Calculated properties

Task: estimate the HSE06 result for Au on Al's site in wurtzite AlN (space group P63mc) (charge +1, spin 3/2, about C3v symmetry, nucleus: Al with 4 N at 1.87 to 1.91 Å, 3.15 Å from the atom with the most spin, mean of 3 alike) (remark: the isotropic part lacks core polarization).
Answer: principal ²⁷Al hyperfine value (smallest in size) -2.32 MHz, principal ²⁷Al hyperfine value (middle in size) -3.53 MHz and principal ²⁷Al hyperfine value (largest in size) -3.94 MHz

Q: What does HSE06 give for a rhenium dopant on a silicon site (ReSi) in 4H-SiC (4H polytype, charge +2, spin 1/2, on the quasi-cubic site of Si, about C1 symmetry, nucleus: Si with 4 C at 1.87 to 1.92 Å, 3.17 Å from the atom with the most spin)?
A: The net spin on the atom (in its Voronoi cell) is 0.025 electrons, the net s spin on the atom (in its PAW sphere) is 0.005 electrons, the net p spin on the atom (in its PAW sphere) is 0.014 electrons and the net d spin on the atom (in its PAW sphere) is 0.001 electrons.

Q: What does r2SCAN+rVV10 + harmonic transition-state theory give for a vacant O site near the amorphous SiO2/monolayer MoS2 interface (3.2 Å into the amorphous SiO2 from interface 1, total charge 0, reaction: Si-Si + H2O → Si-OH + H-Si) (remark: one path at one site in one model; an end point may not be fully relaxed; may include a change elsewhere in the stack; the reactants have a lower arrangement; only H's modes are counted, with one too many at the saddle; no tunnelling; not checked against measurements)?
A: The kinetic isotope effect on the forward rate, hydrogen over deuterium (at 125 °C) is 1.6 and the kinetic isotope effect on the forward rate, hydrogen over deuterium (at 400 °C) is 1.3.

Q: What does r2SCAN on HSE06 geometries give for Tc on the Zn site in ZnO (charge +3, spin 1, about C3v symmetry, nucleus: O with 1 Tc at 1.83 Å and 3 Zn at 2.13 to 2.24 Å, 1.83 Å from the atom with the most spin, mean of 3 alike) (remark: in a test radical the isotropic part was over 25% off the all-electron value)?
A: The isotropic ¹⁷O hyperfine coupling a is -6.54 MHz and the axial ¹⁷O hyperfine coupling b (A∥ = a + 2b) is -8.50 MHz.

Task: estimate the HSE06 ΔSCF on r2SCAN+rVV10 geometries result for a C atom (bonded to N and 3 C; C-N 1.47 Å, C-C 1.53 Å) of intact adsorbed SiH2(NHtBu)2 on amorphous InGaZnO4 with 6.9 OH groups/nm² (surface concentration Γ = 0.43 nm⁻²) (remark: not checked against measurements; one small patch, and a learned potential made the glass; the surface is metastable, as it has a lower form; a bond of the surface opens).
Answer: core-level C 1s binding-energy shift (relative to C bonded to N and 3 C in gaseous SiH2(NHtBu)2) -0.88 eV

Task: estimate the LAK on r2SCAN geometries result for an In atom (bonded to 5 O; 2.76 Å from the defect) at an O vacancy holding two H (charge +2; as one H on metal and a hydroxyl; the missing O was bonded to 3 In and 1 Zn; nearest metals Zn at 1.8 Å, In at 2.2 Å, In at 2.3 Å, In at 2.8 Å and In at 3.0 Å) in a-In-Zn-O (cation ratio In:Zn = 1:1) (remark: such values missed their lab check, which had only other elements; a learned potential made the glass).
Answer: quadrupole coupling C_Q of ¹¹⁵In 207 MHz

Q: What does rev-vdW-DF2//r2SCAN+rVV10 give for the etch step (*Si)2(*SiCl)SiCl + H(g) → (*Si)(*SiCl)SiHCl + *Si• (H• breaking the Si-Si back bond) on Si(100)-(2×1), with one Cl on each dimer atom (1.18 nm² cell) (remark: r2SCAN+rVV10 missed its lab check on barriers; semilocal DFT tends to lower or remove radicals' barriers; the saddle may be that of another motion)?
A: The activation barrier (from the adsorbed state) is 0.01 eV, the transition-state energy (relative to the separated reactants) is -0.06 eV, the reverse barrier is 0.92 eV and the overall barrier (largest rise from any state to a later one) is 0.01 eV.

Task: estimate the HSE06 on r2SCAN geometries result for an O atom (bonded to 1 In and 2 Ga at 1.82 to 2.10 Å) in amorphous phase of In-Ga-Zn-O with 3:2:1 cation stoichiometry (sample 4, generated by quenching, no defect introduced) (remark: such values missed their lab check; a learned potential made the glass).
Answer: quadrupole coupling C_Q of ¹⁷O 4.94 MHz

Q: What does PBEsol on HSE06 geometries give for a vanadium dopant on a silicon site in sinoite (Si2N2O) (charge -1, spin 1, about C1 symmetry, nucleus: Si with 1 O at 1.64 Å and 3 N at 1.67 to 1.74 Å, 3.0 Å from the atom with the most spin, mean of 2 alike)?
A: The net spin on the atom (in its Voronoi cell) is 0.013 electrons.

Task: estimate the HSE06 result for interstitial zinc (Zn_i) in trigonal Te (remark: an unsure finite-size correction; a lower state may be missing; spin-orbit coupling matters here, and is left out; this method missed its lab check).
Answer: transition level below conduction band (+2/0) 0.24 eV

Q: What does PBEsol on HSE06 geometries give for a niobium dopant on a zirconium site neighboring an yttrium dopant on a zirconium site (NbZr–YZr) in monoclinic ZrO2 (space group P2_1/c) (charge +1, spin 1/2, about C1 symmetry, nucleus: Nb with 7 O at 1.89 to 2.28 Å, part of the defect, 3.69 Å from the atom with the most spin) (remark: not checked against measurements; the sign means little, as η is near 1)?
A: The quadrupole coupling eQVzz/h of ⁹³Nb is -68.8 MHz.

Q: What does PW6B95-D3(BJ)//ωB97X-D3(BJ) give for the insertion channel of the gas-phase GeH2 + SiH2I2 reaction leading to GeH3SiHI2?
A: The reaction enthalpy at 298 K is -180.2 kJ/mol.

Task: estimate the HISS result for a missing phosphorus atom (VP) in zinc-blende GaP (M_tot = 1 μ_B at q = 0, M_tot = 0 μ_B at q = -1) (remark: one charge is never the lowest (negative U)).
Answer: mass-weighted displacement ΔQ between the charge states (0/-1) 8.91 amu^½ Å and largest displacement of an atom between the charge states (0/-1) 0.80 Å

Task: estimate the r2SCAN+rVV10 result for the band of the symmetric N-C stretch of CH3 bonded to N (the lower in wavenumber of 2 such; one mode per cell) at the reacting site after the step SiMe2(NMe2)2 → SiMe2(NMe2)* + NMe2* on HfO2(-111) (monoclinic, clean surface) (computational cell 1.3 nm² in area) (remark: not checked against measurements; the product may have lower forms).
Answer: infrared intensity (per cell, field normal to the surface) 56 km/mol

Task: estimate the r2SCAN result for a Ga atom (with a share of the trapped electrons; neighbours O at 1.88, 1.89 and 1.95 Å; nearest metal Ga at 2.62 Å; 1.5 Å from the defect) at an O vacancy (charge 0; the missing O was bonded to 2 Ga and 1 Zn; nearest metals Ga at 1.5 Å, Ga at 1.5 Å, Zn at 2.3 Å, Ga at 2.9 Å and Ga at 3.3 Å) in a-Ga-Zn-O (cation ratio Ga:Zn = 2:1) (remark: not checked against measurements; a learned potential made the glass; with the core hole its sign may differ).
Answer: initial-state Ga 1s binding-energy shift (relative to its element's mean in the defect-free film) 0.15 eV and initial-state Ga 1s binding-energy shift (relative to the same atom without the defect) 0.23 eV

Q: What does rev-vdW-DF2 give for Mo((CH3)3CN)2Cl2* → Mo(CH3C(CH2)(CH3)N)((CH3)3CN)Cl2* + H* over Mo(110) at 6.8 preadsorbed Cl per nm² (slab area 1.75 × 10⁻¹⁴ cm² per cell) (remark: this method missed its lab check on clean surfaces' barriers)?
A: The energy of the transition state relative to the gas-phase reactant is -1.05 eV and the energy of the transition state less that on the clean surface, both relative to the gas is 3.78 eV.

Task: estimate the r2SCAN+rVV10 result for the band of the wag of CH2 bonded to C and S (mixed with the rock of CH3 bonded to C; one mode per cell) at the reacting site after the step EtSH → SEt* + H* (EtSH dissociates at a bond to H) on clean (110) surface of tungsten (computational cell 1.1 nm² in area) (remark: not checked against measurements; the product may have lower forms).
Answer: infrared intensity (per cell, field normal to the surface) 10 km/mol

Q: What does HISS give for interstitial H in amorphous In-Mg oxide (In:Mg = 5:1) (145-atom sample no. 4) (remark: a learned potential made the glass; not checked against measurements)?
A: The transition level below conduction band (+1/-1, between each charge's most stable site, counting only the hydride at -1) is -0.90 eV and the transition level below conduction band (+1/-1, between each charge's most stable site) is -0.51 eV.

Task: estimate the HSE06 result for a sulfur dopant on an oxygen site neighboring interstitial hydrogen (S_O–H_i) in monoclinic Ga2O3 (oxygen site having 3 gallium neighbours, mean distance 1.91 Å, excess of spin-up over spin-down worth 0 μB at charge +3 and 1 μB at charge +2) (remark: one charge is never the lowest (negative U); the pair isn't bound at some charges).
Answer: mass-weighted displacement ΔQ between the charge states (+3/+2) 5.91 amu^½ Å and largest displacement of an atom between the charge states (+3/+2) 0.85 Å

Task: estimate the PBEsol on r2SCAN+rVV10 geometries result for a free-standing wurtzite (P6_3mc) AlN(10-10) slab with 6 cation layers (3×2, bare, 1 Lu for Al per cell (92 Å²), dopants in the cation layer just beneath the outermost one) (remark: not checked against measurements).
Answer: solution energy (taking up rock-salt LuN and giving off wurtzite AlN) 1.409 eV per Lu and change on doping in the vacuum-level step (face near the dopants minus far face) -0.18 eV

Q: What does DD-RSH-CAM give for interstitial silicon (Si_i) in tetragonal ZnMgSe2 (space group P-4m2) (ordered phase of the alloy) (remark: a lower state may be missing; a charge may not be stable; this method missed its lab check on levels)?
A: The zero phonon line (hole capture at charge +1) is 2.09 eV, the relaxation energy (hole capture at charge +1) is 1.29 eV, the mean phonon energy (hole capture at charge +1) is 18 meV, the lower bound on the Huang Rhys factor (hole capture at charge +1) is 69.9, the classical barrier to nonradiative capture (hole capture at charge +1) is 0.12 eV and the emission peak if radiative (hole capture at charge +1) is 0.80 eV.

Task: estimate the r2SCAN-D4//rev-vdW-DF2 result for the sublimation Zn2(C7H21N2SSi2)2(Me)2(s) → Zn2(C7H21N2SSi2)2(Me)2(g) (C7H21N2SSi2 has SMILES C[S+]([N-][Si](C)(C)C)[N-][Si](C)(C)C) (molecular solid, space group: P21/c, formula units per primitive cell: 4) (remark: the same calculation in rev-vdW-DF2 missed its lab check on differences between like compounds).
Answer: static sublimation energy (no vibrations) 120.9 kJ/mol, sublimation enthalpy at 298 K (estimated as the static energy minus 2RT) 116.0 kJ/mol and D4 dispersion part of the static sublimation energy 92.8 kJ/mol

Task: estimate the rev-vdW-DF2 result for the reaction Si2Cl6* → 2 SiCl3* on Si-terminated NiSi2(111) precovered with 5.2 CO per nm² (1.15 nm² cell) (remark: this method missed its lab check on clean surfaces' barriers; only an estimate, as no saddle converged).
Answer: activation barrier from the adsorbed reactant 1.10 eV and energy of the transition state relative to the gas-phase reactant 0.48 eV

Q: What does r2SCAN+rVV10 give for the reaction C(CH3)3* → H* + CH2C(CH3)2(g) (β-hydride elimination; the group's β H atom goes to a surface As atom that is two bonds from its site) at the two atoms of one dimer (As-C(CH3)3 and bare As) on otherwise clean GaAs(001)-c(4×4)β (dimer located midway along its block, lateral cell area 1.28 nm²) (remark: not checked against measurements; a higher saddle may lie on the way; the saddle covers only part of the step)?
A: The activation barrier is 1.36 eV.